Calculated properties

Crystal & Symmetry & Case & Functional & Result \\
\hline
PtTiO4 & Cmmm & temperature: 300 & r2SCAN+U & lattice thermal conductivity in its best direction at 300 K by the Boltzmann equation in r2SCAN+U 48.27 W/(m K); mean lattice thermal conductivity with one isotope of each element at 300 K by the Boltzmann equation in r2SCAN+U 28.73 W/(m K); share of the heat-carrying phonons' scattering that is by four-phonon collisions at 300 K by the Boltzmann equation in r2SCAN+U 6.6 %; free path beyond which half of the heat is carried at 300 K by the Boltzmann equation in r2SCAN+U 55.1 nm; lattice thermal conductivity along a at 300 K by the Boltzmann equation in r2SCAN+U 18.33 W/(m K); lattice thermal conductivity along b at 300 K by the Boltzmann equation in r2SCAN+U 18.91 W/(m K) \\
Ca$_{2}$V$_{2}$O$_{7}$ & P2$_{1}$/c & - & r2SCAN+U & volume 14.7 Å³/atom \\
(11$\bar{2}$0)-oriented BaHg$_{5}$ surface & P6/mmm & - & DFT-PBEsol & work function 3.58 eV \\
ScBr$_{2}$Cl & C2/m & - & r2SCAN+rVV10 & magnetic moment 0.00 μB/atom \\
Ti$_{4}$GeN$_{3}$ & P6$_{3}$/mmc & - & DFT-r2SCAN & resistivity at 300 K of a square wire 8 nm wide in r2SCAN 41.7 μΩ cm \\
Sr$_{2}$AlTa$_{3}$O$_{11}$ & R$\bar{3}$c & - & DFT-r2SCAN & shear modulus 79 GPa; Young's modulus 209 GPa \\
YNiH3 & Cmcm & - & DFT-r2SCAN & magnetic moment 0.16 μB/atom \\
NaTlSb4 & C2 & - & r2SCAN+rVV10 & volume 31.6 Å³/atom \\
CsMnO$_{2}$ & Pbca & - & r2SCAN+U & volume 19.0 Å³/atom \\
LiCrO$_{2}$ & Pnma & - & r2SCAN+rVV10 & density 4.52 g/cm³; energy above competing phases 28 meV/atom; cohesive energy 5.21 eV/atom \\
BeSiN$_{2}$ & P$\bar{4}$m2 & - & DFT-HSE06 & energy above competing phases 10 meV/atom \\
(101)-oriented BeSiS$_{3}$ surface & P4$_{2}$/mnm & - & r2SCAN+rVV10 & surface energy 0.42 J/m2 \\
W$_{15}$Te$_{6}$Se$_{10}$S$_{14}$ & P$\bar{6}$ & - & r2SCAN with independent particles and HSE06's gap & spread of the onset of absorption between polarisations 1.22 eV; electronic permittivity by independent particles 12.70; limiting solar efficiency of a film 500 nm thick 25.3 %; absorption coefficient at 589 nm 3.31 per μm \\
Fe4NiRh & P3m1 & - & G0W0 from PBEsol & lifetime of electrons at 2 eV by G0W0 from PBEsol 2.5 fs; inelastic mean free path of electrons at 2 eV by G0W0 from PBEsol 0.9 nm; inelastic mean free path of electrons at 5 eV by G0W0 from PBEsol 1.1 nm; lifetime of holes at 2 eV by G0W0 from PBEsol 3.2 fs; inelastic mean free path of holes at 2 eV by G0W0 from PBEsol 0.4 nm; ratio of majority to minority electrons' paths at 2 eV by G0W0 from PBEsol 31.5 \\
Pd$_{7}$Zn$_{3}$ & P4/mmm & spin-orbit: if heavy & phonons alone in r2SCAN, at 300 K & phonon-limited resistivity at 300 K in r2SCAN, with any correction for spin-orbit coupling 3.52 μΩ cm; mean free path of electrons at 300 K in r2SCAN, with any correction for spin-orbit coupling 31.9 nm \\
(10$\bar{1}$)-oriented Sc$_{4}$Co$_{2}$Cd$_{2}$In$_{3}$ surface & P2/m & - & DFT-r2SCAN & surface energy 1.07 J/m2 \\